Computed values

formula	symmetry	system	theory	remark	result
In-Ga-Zn oxide (amorphous, 5:1:6 metal atomic ratio)	-	O atom (bonded to 1 In and 2 Zn; 3.17 Å from the defect) at an O vacancy (charge 0; the missing O was bonded to 3 In and 1 Zn; nearest metals In at 1.5 Å, Zn at 1.8 Å, In at 2.3 Å, In at 2.9 Å and Zn at 3.3 Å)	HSE06 on r²SCAN geometries	such values missed their lab check; a learned potential made the glass	oxygen-17 quadrupolar coupling C_Q -3.52 MHz
In in place of one Si atom 4.4 Å below the Si-terminated tetragonal WSi2(112) surface	-	-	rev-vdW-DF2	this method missed its lab check on pure metals	substitution energy of In for Si (In referenced to gas-phase InH3 minus 3/2 H2, Si to solid Si) 0.24 eV
Sc-doped layered hexagonal AlN (33.3% of cation sites, layers held flat)	-	no applied stress, one SQS realization with cell contents Al32Sc16N48	PBEsol	the same calculation in HSE06 missed its lab check	calculated band gap (counting any defect levels) 1.5 eV
the reaction CCHCHCO* → CCHCHC* + O* on Rh(111) precovered with 6.0 O per nm²	-	1.01 nm² cell	rev-vdW-DF2	not checked against measurements; the layer rearranges into a higher form than its reference, and a lower one may exist	surface reaction energy ΔE, each adsorbate in its own cell 0.49 eV
gaseous IrCl2Br2⁻	-	anion of: dibromodichloroiridium	ωB97M-V//ωB97X-D3(BJ)	-	multiplicity of the electronic ground state 3
gas-phase dissociative electron attachment e⁻ + SiF2(OiPr) → SiF(OiPr) + F⁻	-	-	r²SCAN-D4//ωB97X-D3(BJ)	not checked against measurements	thermodynamic threshold energy at 0 K 1.48 eV
the transition state of the gas-phase protolysis SiH(CH3)3 + HCOOH → Si(CH3)3(OCHO) + H2	-	singlet path	ωB97X-D3(BJ)	-	H–H bond-forming distance 0.93 Å; Mayer BO (H-H, forming) 0.52
In-Ga-Zn oxide (amorphous, 1:3:2 metal atomic ratio)	-	In atom (bonded to 6 O at 2.10 to 2.30 Å), defect-free quenched configuration #5	r²SCAN with semicore states	such values missed their lab check, which had only other elements; a learned potential made the glass	¹¹⁵In C_Q -158 MHz
O interstitial in amorphous In-Ga-Zn-O (In:Ga:Zn = 2:1:1)	-	charge -2, as an oxide ion, with O bonded to Zn at 1.95 Å, In at 2.05 Å, In at 2.14 Å, In at 2.47 Å	r²SCAN	a learned potential made the glass	harmonic wavenumber of the highest localised defect vibration (host immobilised) 609 cm⁻¹; Bader partial charge on that oxygen -1.27 e
CH2CO* dissociation into CH2* and CO* on Ru(0001)	-	-	rev-vdW-DF2	not checked against measurements	surface reaction energy ΔE, each adsorbate in its own cell -0.65 eV
TiN(100) (clean surface)	-	reaction MoCl5 → MoCl5* (between the inhibitors) at a full inhibitor layer of methanethiol (bound by MeSH → CH3S* + ½ H2; 6.2 per nm²), less one molecule per cell,, surface cell area 1.78 nm², p = 10 Pa	transition-state theory on optB88-vdW//r²SCAN+rVV10	not checked against measurements; from a constrained structure, not a true saddle; its electronic state is in doubt; the adsorbed precursor is ionized, so this holds only at about one per cell; the top may be a constrained point on the way into the layer; with estimated vibrations	lg(k/s⁻¹) for the reaction starting from the adsorbed state, 400 °C 11.1
amorphous oxide of In and Zn in the atomic ratio 5:1	-	Zn atom (neighbours O at 1.97, 1.97 and 2.03 Å; H at 1.65 Å; nearest metal In at 2.93 Å; 1.65 Å from the defect) at interstitial H (charge -1; as H on metal; nearest metals Zn at 1.6 Å, In at 1.9 Å, In at 2.9 Å, Zn at 3.1 Å and In at 3.5 Å)	r²SCAN	such values missed their lab check; a learned potential made the glass; usually not the lowest form at this charge	C_Q(⁶⁷Zn) 14.8 MHz; electric field gradient asymmetry parameter 0.61
HfCl4 adsorbed on the clean β-Si3N4(10-10) surface	-	coverage 0.76 per nm², reacted: split into HfCl2 (on N and Si) and 2 × Cl (on Si), 2 Hf-Cl bonds opened	r²SCAN+rVV10	not checked against measurements; other products may be lower	reactive adsorption energy relative to the gas-phase molecule (negative = exothermic) -6.36 eV
protonolysis channel of the gas-phase AlCl3 + HN(CH3)2 reaction leading to Al(N(CH3)2)Cl2 + HCl	-	-	ωB97X-D3(BJ)	-	ΔS_rxn at 298 K and 1 bar -19.2 J/(mol K); ΔZPE_rxn -11.7 kJ/mol
InGaZnO4 (R3m) with Ti on 11.1% of the Zn sites (1.4×10²¹ cm⁻³)	-	crystal with Ga and Zn in separate layers, periodic array of neutral dopants, at the undoped r2SCAN lattice, no spin-orbit coupling	r²SCAN	the same calculation in HSE06 missed its lab check; the Fermi level is uncertain; dopant states pin the Fermi level, so the carrier count is an estimate	Fermi energy E_F above the valence-band maximum (VBM) 3.322 eV; absorption-edge blueshift 1.600 eV
gas-phase dissociative ionization e⁻ + Zr(OMe)4(CO) → Zr(OMe)3(CO) + OCH3⁺ (rearranged) + 2 e⁻	-	-	ωB97M-V//ωB97X-D3(BJ)	not checked against measurements	thermodynamic threshold energy at 0 K 11.60 eV
gaseous GaBr	-	name: gallium monobromide	ωB97M-V//ωB97X-D3(BJ)	-	energy of the relaxed cation relative to the cation at the neutral geometry -0.03 eV; anion energy change on optimisation from the neutral molecule's geometry -0.14 eV
gas-phase dissociation Bi(NMe2)2 → Bi(NMe2) + NMe2	-	-	B2GP-PLYP-D3(BJ)//ωB97X-D3(BJ)	not checked against measurements; a ground state's spin is unsure	dissociation energy at 0 K 1.47 eV
gas-phase reaction SiHMe(OEt)2 → SiHMe(OEt) + OEt	-	-	a collision-limit estimate on ωB97M(2)//PBE0-D3(BJ)	not checked against measurements	log₁₀ of the upper-bound high-pressure-limit rate coefficient in s⁻¹ at 200 °C -34.9; log₁₀ of the upper-bound high-pressure-limit rate coefficient in s⁻¹ at 300 °C -25.2; log₁₀ of the upper-bound high-pressure-limit rate coefficient in s⁻¹ at 400 °C -18.4
gaseous CoF(NH2)⁺	-	quintet, cation of: amidofluorocobalt	ωB97X-D3(BJ)	a ground state's spin is unsure	d(Co–F) 1.699 Å; d(Co–N) 1.890 Å; angle subtended at Co by F and N 154 degrees
wurtzite GaN with Mg on 8.33% of the cation sites and O on 8.33% of the anion sites	-	stress-free, one quasi-random Ga44Mg4N44O4 cell, single domain	r²SCAN	not checked against measurements	elastic constant C11 338 GPa; elastic constant C12 129 GPa; elastic constant C13 95 GPa; elastic constant C33 363 GPa; elastic constant C44 90 GPa
Cd-substituted wurtzite ZnO (25% cation-site substitution)	-	(0001) film, +3% epitaxial strain, one Zn36Cd12O48 SQS supercell	r²SCAN+rVV10	not checked against measurements	ε_11^S (static, ⊥ c) 10.16; static dielectric constant along c at fixed strain 11.71
copper	Fm-3m	coherent twin boundary on (111), 3% out-of-plane compression, with work against the resulting constant stress counted in the energy	LDA on r²SCAN geometries	not checked against measurements	fault energy per unit area 30.6 mJ/m²
SiF on Si-terminated C54-TiSi2(111)	-	-	r²SCAN+rVV10//rev-vdW-DF2	the same calculation in rev-vdW-DF2 missed its lab check	formation energy taking HF(g), SiH4(g) and H2(g) as reference states -1.14 eV
Σ9 (114)[1-10] symmetric tilt grain boundary in rock-salt HfN	-	-	r²SCAN	not checked against measurements	GBE 1.788 J m⁻²; interface excess volume per area 0.92 Å
Ge-substituted Al(111) (one host atom replaced in the top layer)	-	-	r²SCAN+rVV10 on rescaled rev-vdW-DF2 geometries	the same calculation in rev-vdW-DF2 missed its lab check on pure metals	Ge_Al defect formation energy with chemical potentials from solid Ge and solid Al 0.21 eV; ΔE_seg (this site minus the equivalent site at 4.7 Å depth) -0.34 eV
Br in place of one Si atom in the top plane of the Si-terminated MnP-type RhSi(011) surface	-	unit cell with b < a < c	BEEF-vdW on rescaled rev-vdW-DF2 geometries	the same calculation in rev-vdW-DF2 missed its lab check on pure metals	substitution energy of Br for Si (Br referenced to gas-phase HBr minus ½ H2, Si to solid Si) 0.36 eV
NbF5 on hydroxylated α-Al2O3(0001) with 15.3 bridging OH per nm²	-	non-dissociative adsorption, θ = 0.73 nm⁻²	r²SCAN+rVV10	a bond of the surface opens	distortion energy of the surface on adsorption 0.96 eV; energy cost of distorting the adsorbate from its free geometry to its adsorbed geometry 0.94 eV; interaction energy of the strained adsorbate and surface in the distortion/interaction analysis -3.72 eV; non-local van der Waals contribution to the adsorption energy -0.34 eV; adsorption-induced change in zero-point energy 0.02 eV; highest harmonic wavenumber of the adsorbate 699 cm⁻¹
amorphous SiO2 slab terminated with OH at an areal density of 4.1 nm⁻²	-	etch step (*O)2SiF2 + CHF3(g) → (*O)SiF3 + *OCHF2 (CHF3 breaking the Si-O back bond; once the site has reacted with 1 HF), attack on the 1.61 Å bond of the Si with pre-reaction bonds to F (1.57, 1.58 Å) and O (1.60, 1.61 Å), in a cell of 1.45 nm²	r²SCAN+rVV10	one patch of a glass that a learned potential made; one site of one small amorphous model; the saddle may be that of another motion; the surface is metastable, as it has a lower form; so low a frequency is only rough	lower-bound value of the transition structure's imaginary frequency 105 cm⁻¹
vacuum-separated HfO2 (010) slab containing 4 cation layers and constructed from the monoclinic structure (space group P21/c)	-	without adsorbed species	LDA on r²SCAN+rVV10 geometries	not checked against measurements; it may have no barrier to the lower form; only metastable	specific surface energy (mean of both faces) 2.4 J m⁻²; ΔE_tot w.r.t. the bulk P21/c phase 969.1 meV per cation; absolute vacuum-level difference between the two surfaces 0.01 eV
H interstitial in amorphous In-Ga-Zn-O (In:Ga:Zn = 4:2:3)	-	mean over O sites whose first shell is 1 Ga + 2 Zn	r²SCAN	a learned potential made the glass; not checked against measurements	energy relative to the average O site, charge +1 -0.34 eV
N_O defect in a-Ga-Zn-O (Ga/Zn = 2/1)	-	at an O site with original Ga–O bond lengths of 1.86, 1.92 and 2.02 Å, E_F at the CBM, referenced to ½N2 and ½O2	HISS	a learned potential made the glass; not checked against measurements, and a related check on crystals missed; a single hole may be bound too weakly; one site in one model	energy required to form the defect in charge state 0 4.71 eV